Crystal & Space group & Functional & Absorption of a small sphere in water (400 to 700 nm) [μm²/μm³] & Absorption of a small sphere in water (700 to 1350 nm) [μm²/μm³] \\
\hline
tetragonal Hf2Zr & #139 & r2SCAN & 18 & 5.2 \\
tetragonal Ca2Pt4GaSi3 & #115 & r2SCAN & 27 & 4.9 \\
rhombohedral La6CoPdPt2 & #146 & r2SCAN & 21 & 5.8 \\
ZrNiAs2 & P4/nmm & r2SCAN & 14 & 4.1 \\
tetragonal BaIrIn6 & #123 & r2SCAN & 15 & 6.6 \\
orthorhombic VFeNiRh & #47 & r2SCAN & 7.4 & 2.3 \\
TiRh4Zn3 & P4/mmm & r2SCAN & 10 & 5.2 \\
cubic Y4CoAg & #216 & r2SCAN & 15 & 4.9 \\
CrMn2Fe & P4/mmm & r2SCAN & 8.8 & 4.7 \\
rhombohedral SrLa2Pt & #160 & r2SCAN & 38 & 7.1 \\
hexagonal BaGe3 & #194 & r2SCAN & 9.9 & 3.2 \\
Nb2VPt & P42/mmc & r2SCAN & 11 & 3.0 \\
rhombohedral Y3AgAl8 & #160 & r2SCAN & 12 & 4.6 \\
hexagonal ordered Y2CTe0.5S0.5 & #187 & r2SCAN & 13 & 4.3 \\
CaCu2Sn & P63/mmc & r2SCAN & 24 & 6.0 \\
BaInBi4 & F-43m & r²SCAN+rVV10 & 17 & 4.0 \\
monoclinic La6SbAs2P3 & #12 & r²SCAN+rVV10 & 10 & 4.9 \\
monoclinic NaGe6As6 & #12 & r2SCAN & 5.8 & 5.5 \\
tetragonal SrPd2Ge2 & #139 & r2SCAN & 28 & 8.5 \\
monoclinic HfZrPd3 & #12 & r2SCAN & 13 & 7.1 \\
tetragonal Mg5AuZn2 & #140 & r2SCAN & 8.3 & 1.4 \\
tetragonal CeTl2Sn & #123 & r2SCAN & 16 & 3.6 \\
Sn2GeSe3 & Immm & r²SCAN+rVV10 & 7.8 & 2.0 \\
Mg2Rh2In & Immm & r2SCAN & 20 & 5.5 \\
monoclinic ScHfNiSi2 & #12 & r2SCAN & 15 & 5.9 \\
tetragonal Ag3FeO4 & #121 & r²SCAN+U & 8.7 & 32 \\
orthorhombic Sr2PtP3 & #69 & r2SCAN & 13 & 6.5 \\
hexagonal Hf6PdSe2 & #189 & r2SCAN & 14 & 4.0 \\
Ta5Mo4 & P-3m1 & r2SCAN & 12 & 4.8 \\
beta-Cu3Sb & - & r2SCAN & 9.5 & 3.4 \\
tetragonal ordered LaAg2Ga1.5Al0.5 & #115 & r2SCAN & 24 & 6.2 \\
tetragonal Ca2ZnGa & #123 & r2SCAN & 26 & 6.6 \\